{"formula": "an S vacancy near the interface of amorphous HfO2 on monolayer WS2", "case": "1.5 Å into the monolayer WS2 from interface 1, total charge 0, reaction: the S vacancy + H2 → 2 H on its cations", "xc": "r²SCAN+rVV10 + harmonic transition-state theory", "remark": "one path at one site in one model; only H's modes are counted; no tunnelling; not checked against measurements", "hydrogen-to-deuterium isotope effect on the forward reaction rate at 125 °C": 1.5, "hydrogen-to-deuterium isotope effect on the forward reaction rate at 400 °C": 1.6, "kr,H/kr,D at 125 °C": 1.2, "kr,H/kr,D at 400 °C": 1.2}
{"formula": "normal Si-Si bond near the interface between Si(001) and SiO2", "case": "0.2 Å into the amorphous SiO2 from interface 2, total charge +1, reaction: Si-H-Si → Si-Si + H on a nearby anion", "xc": "r²SCAN + harmonic transition-state theory", "remark": "one path at one site in one model; only H's modes are counted; no tunnelling; not checked against measurements", "hydrogen-to-deuterium isotope effect on the forward reaction rate at 125 °C": 2.5, "hydrogen-to-deuterium isotope effect on the forward reaction rate at 400 °C": 1.9}
{"formula": "Si dangling bond (three O back bonds) near the interface of SiO2 with the polar faces of 4H-SiC", "case": "4.6 Å into the amorphous SiO2 from interface 1, the Si face, (0001), of 4H-SiC against SiO2, total charge 0, reaction: Si-H + HF → Si-F + H2", "xc": "r²SCAN + harmonic transition-state theory", "remark": "one path at one site in one model; only H's modes are counted; no tunnelling; not checked against measurements", "hydrogen-to-deuterium isotope effect on the forward reaction rate at 125 °C": 3.5, "hydrogen-to-deuterium isotope effect on the forward reaction rate at 400 °C": 2.3, "kr,H/kr,D at 125 °C": 1.4, "kr,H/kr,D at 400 °C": 1.7}
{"formula": "near-interface O vacancy in HfO2/Si(001)", "case": "0.3 Å into the amorphous HfO2 from interface 1, the upper (001) face of Si against HfO2, total charge +1, reaction: H in the O vacancy → the vacancy + H on a nearby anion", "xc": "r²SCAN + harmonic transition-state theory", "remark": "one path at one site in one model; only H's modes are counted; no tunnelling; not checked against measurements", "hydrogen-to-deuterium isotope effect on the forward reaction rate at 125 °C": 2.3, "hydrogen-to-deuterium isotope effect on the forward reaction rate at 400 °C": 1.8, "kr,H/kr,D at 125 °C": 5.2, "kr,H/kr,D at 400 °C": 2.8}
{"formula": "regular Si-O bond near the interface of HfO2/SiO2 on Si0.75Ge0.25(001) strained to Si", "case": "0.5 Å into the amorphous SiO2 from interface 1, the upper (001) face of Si0.75Ge0.25 against SiO2, total charge 0, reaction: Si-O + HF → Si-F + H-O", "xc": "r²SCAN + harmonic transition-state theory", "remark": "one path at one site in one model; only H's modes are counted, with one too many at the saddle; no tunnelling; not checked against measurements", "hydrogen-to-deuterium isotope effect on the forward reaction rate at 125 °C": 2.0, "hydrogen-to-deuterium isotope effect on the forward reaction rate at 400 °C": 1.5, "kr,H/kr,D at 125 °C": 2.3, "kr,H/kr,D at 400 °C": 1.6}
{"formula": "an O vacancy near the interface of amorphous SiO2 on amorphous InGaZnO4", "case": "6.4 Å into the amorphous InGaZnO4 from interface 1, total charge 0, reaction: the O vacancy + H2 → 2 H on its cations", "xc": "r²SCAN + harmonic transition-state theory", "remark": "one path at one site in one model; may include a change elsewhere in the stack; the reactants have a lower arrangement; only H's modes are counted, with one too many at the saddle; no tunnelling; not checked against measurements", "hydrogen-to-deuterium isotope effect on the forward reaction rate at 125 °C": 1.7, "hydrogen-to-deuterium isotope effect on the forward reaction rate at 400 °C": 1.5}
{"formula": "a Si dangling bond (backed by three N) near the interface of Si3N4 on the polar faces of Al0.25Ga0.75N", "case": "1.0 Å into the amorphous Si3N4 from interface 2, the N face, (000-1), of Al0.25Ga0.75N against Si3N4, total charge 0, reaction: Si-H → bare Si + H on a nearby anion", "xc": "r²SCAN + harmonic transition-state theory", "remark": "one path at one site in one model; a route with other bond changes is lower; only H's modes are counted; no tunnelling; not checked against measurements", "hydrogen-to-deuterium isotope effect on the forward reaction rate at 125 °C": 2.1, "hydrogen-to-deuterium isotope effect on the forward reaction rate at 400 °C": 1.7, "kr,H/kr,D at 125 °C": 3.9, "kr,H/kr,D at 400 °C": 2.4}
{"formula": "normal Ga-O bond near the interface of a-Al2O3 on a-In3GaZn2O8", "case": "0.4 Å into the amorphous Al2O3 from interface 1, total charge 0, reaction: Ga-O + HF → Ga-F + H-O", "xc": "r²SCAN + harmonic transition-state theory", "remark": "one path at one site in one model; only H's modes are counted, with one too many at the saddle; no tunnelling; not checked against measurements", "hydrogen-to-deuterium isotope effect on the forward reaction rate at 125 °C": 1.0, "hydrogen-to-deuterium isotope effect on the forward reaction rate at 400 °C": 1.0}